DFT results

CsI₄KMn in P2₁/m | r2SCAN+U+rVV10 | 5p-projected electron count per I site in the occupied bands: 5.6 | I 5p-band center vs. VBM (occupied states): -1.25 eV
Al₃La₁₂Y in P4/mmm | DFT (r2SCAN) | stiffness matrix element C11: 56.2 GPa | stiffness matrix element C12: 25.8 GPa | stiffness matrix element C13: 24.6 GPa | stiffness matrix element C33: 52.9 GPa | stiffness matrix element C44: 22.9 GPa | stiffness matrix element C66: 27.4 GPa
FNb₂O₇Sb in Cmmm | hybrid DFT (HSE06) | calculated direct gap Eg^dir: 3.79 eV | calculated energy gap including spin-orbit interaction: 3.17 eV | calculated Eg^dir (with SOC): 3.79 eV
BaCa₂Mg in I4/mmm | DFT (r2SCAN) | ρλ figure of merit along the worst transport axis: 28.8 ×10⁻¹⁶ Ω m²
Cu₂O₄Zn in Fd-3m | DFT (r2SCAN) | incompressibility: 185 GPa
CuFeMnO₄ in P4₁22 | r2SCAN+U | 2p-projected electron count per O site in the occupied bands: 5.1 | O 2p-band center vs. VBM (occupied states): -4.63 eV
O₃PbTi in Imma | DFT (r2SCAN) | energy separation between the two highest valence bands: 0.44 eV
AuLaPdRh in Pmmm | DFT (r2SCAN) | calculated energy gap including spin-orbit interaction: 0.00 eV
BaCr₂P₂ in I4/mmm | DFT (r2SCAN) | stiffness matrix element C11: 110 GPa | stiffness matrix element C12: 25.3 GPa | stiffness matrix element C13: 45.9 GPa | stiffness matrix element C33: 95.5 GPa | stiffness matrix element C44: 43.5 GPa | stiffness matrix element C66: 41.2 GPa
Ir₅Sc₄Zr in P4/mmm | DFT (r2SCAN) | imaginary dielectric function ε2 (interband only) at 3 eV: 9.2 | imaginary dielectric function ε2 (interband only) at 5 eV: 18
AuCTi₂ in Cmcm | DFT (r2SCAN) | ⟨q_Bader⟩(Ti): 1.58 e | ⟨q_Bader⟩(Au): -1.10 e | ⟨q_Bader⟩(C): -2.05 e
NaAuSe2 in P21/c | r2SCAN shifted to the HSE06 gap | n∞: 3.00 | high-frequency dielectric constant: 9.02 | refractive index at a wavelength of 589 nm: 3.60 | long-wavelength Δn: 0.340 | birefringence at 589 nm: 0.785 | threshold energy for direct absorption of 1 per micrometer: 1.80 eV
Br₆Cs₂InLa in P2₁/c | r2SCAN+rVV10 | V/N: 40.6 Å3/atom
NaLiNi(PO4)F in P21/c | r2SCAN+U | density of states effective mass for electrons: 25 mₑ | conduction band effective density of states Nc at 300 K: 3.1e+21 cm^-3 | energy of the next same-spin conduction band above the lowest conduction band: 0.00 eV | E_CBM(opposite spin) − E_CBM: 0.87 eV | hole eff. mass: 5.3 mₑ | hole density-of-states effective mass: 3.2 mₑ
La2Rh5SnB2 in P4/mbm | DFT (r2SCAN) | density of states at the Fermi energy: 0.31 per eV per atom
C₂₈H₃₂CdN₂O₄P₂S₄ in P-1 | r2SCAN+rVV10 | 2p-projected electron count per C site in the occupied bands: 2.8 | C 2p-band center vs. VBM (occupied states): -5.40 eV | 3p-projected electron count per P site in the occupied bands: 1.7 | P 3p-band center vs. VBM (occupied states): -5.41 eV | 2p-projected electron count per O site in the occupied bands: 4.4 | O 2p-band center vs. VBM (occupied states): -5.00 eV
As₂O₈SiSr in C2/m | DFT (r2SCAN) | 2p-projected electron count per O site in the occupied bands: 5.0 | O 2p-band center vs. VBM (occupied states): -2.69 eV
C₁₅H₁₈N₄ in P-1 | r2SCAN+rVV10 | distance to the convex hull: 159 meV per atom | crystal binding energy relative to isolated atoms: 4.83 eV per atom | calculated density: 1.33 g/cm3
Al₃Si₂Y₂ in C2/m | DFT (r2SCAN) | Y 4d partial density of states at the Fermi level per eV per Y atom: 0.44 | Al 3p partial density of states at the Fermi level per eV per Al atom: 0.16 | Si 3p partial density of states at the Fermi level per eV per Si atom: 0.15
Rh₂RuSc₄Sn in R-3m | DFT (r2SCAN) | density of states at the Fermi energy: 0.37 per eV per atom
In₂Ti₉Zn in P4/mmm | DFT (r2SCAN) | EFG Vzz (Zn): -0.35 ×10²¹ V/m² | η of the EFG at Zn: 0.00 | Zn quadrupolar coupling magnitude: 1.04 MHz | highest zero-field quadrupole resonance frequency of the Zn nuclei: 0.312 MHz | EFG Vzz (In): 0.07 ×10²¹ V/m² | η of the EFG at In: 0.00
LaMnInTe3 in Cmcm | r2SCAN+rVV10 | calculated electronic band gap: 1.18 eV
CoFe₄Ti₅ in P4/mmm | DFT (r2SCAN) | real relative permittivity (n² − k²) at 633 nm: 16 | imaginary part of the dielectric function at 633 nm: 29
brannerite-type MnO₆V₂ | r2SCAN+U | shear modulus μ: 45.9 GPa | elastic modulus: 115 GPa | Poisson's ratio: 0.26 | calculated density: 4.13 g/cm3 | B: 57.3 GPa | universal anisotropic index: 2.1